Computed values

Within r2SCAN, CsCl-type RhLu (elements: metals) is found to have a formation energy of the most stable exchange antisite pair of 4.24 eV.